DFT results

Within hybrid DFT (HSE06), rhombohedral CdCl₂ in #166 is found to have a calculated monolayer bandgap Eg of 5.45 eV.